Calculated properties

formula & symmetry & case & functional & result & experiment \\
\hline
PtAu & Cmmm & - & PBEsol & density 20.24 g/cm³; mean distance to the nearest neighbour 2.775 Å; lattice constant a 2.781 Å; lattice constant b 4.804 Å; lattice constant c 4.815 Å; mean distance from the Au site to its 12 nearest neighbours 2.882 Å & - \\
Ca2LuRuO6 & P4/mmm & - & r2SCAN & density 5.632 g/cm³; mean distance to the nearest neighbour 2.141 Å; lattice constant a 4.073 Å; lattice constant c 8.038 Å; mean distance from the Ca site to its 12 nearest neighbours 2.870 Å & - \\
SbAsTe3 & P1 & - & r2SCAN & density 5.732 g/cm³; mean distance to the nearest neighbour 2.821 Å; lattice constant a 8.373 Å; lattice constant b 8.547 Å; lattice constant c 11.79 Å & - \\
WS3 & P21/c & - & PBEsol & density 4.830 g/cm³; mean distance to the nearest neighbour 2.196 Å; lattice constant a 8.193 Å; lattice constant b 8.194 Å; lattice constant c 14.09 Å; β of the conventional cell 125.5 ° & - \\
MgHfCo2 & Fm-3m & - & r2SCAN & density 9.515 g/cm³; mean distance to the nearest neighbour 2.629 Å; lattice constant a 6.072 Å; mean distance from the Hf site to its 8 nearest neighbours 2.629 Å & - \\
InB6N4As3 & Imm2 & - & r2SCAN & density 5.306 g/cm³; mean distance to the nearest neighbour 1.826 Å; lattice constant a 3.045 Å; lattice constant b 3.050 Å; lattice constant c 31.03 Å; mean distance from the As site to its 4 nearest neighbours 1.984 Å & - \\
V5MnFe4 & P4/mmm & - & PBEsol & density 7.753 g/cm³; mean distance to the nearest neighbour 2.453 Å; lattice constant a 2.837 Å; mean distance from the Mn site to its 8 nearest neighbours 2.448 Å & - \\
ordered InAs0.5P0.5 & Pmn21 & - & r2SCAN & density 5.146 g/cm³; mean distance to the nearest neighbour 2.578 Å & - \\
silicon carbide (SiC) & P-4m2 & - & r2SCAN & density 3.154 g/cm³; mean distance to the nearest neighbour 1.798 Å; lattice constant a 2.916 Å; lattice constant c 9.932 Å; mean distance from the C site to its 4 nearest neighbours 1.780 Å & SiC (trigonal): density = 3217 kg/m³ (293 K) \\
InGaTeS & Cm & Cm order with 50% unlike pairs & HSE06+D3 & density 4.910 g/cm³; mean distance to the nearest neighbour 2.543 Å; lattice constant a 13.78 Å; lattice constant b 7.963 Å; lattice constant c 9.633 Å; β of the conventional cell 118.2 ° & - \\
TaV2C2 & P63/mmc & - & PBEsol & density 8.976 g/cm³; mean distance to the nearest neighbour 2.053 Å; lattice constant a 3.047 Å; lattice constant c 14.12 Å; mean distance from the V site to its 3 nearest neighbours 2.010 Å & - \\
Nb3O5 & P1 & - & r2SCAN & density 6.212 g/cm³; mean distance to the nearest neighbour 2.048 Å; lattice constant a 5.091 Å; lattice constant b 6.172 Å; lattice constant c 6.800 Å; mean distance from the O site to its first shell of neighbours 2.111 Å & - \\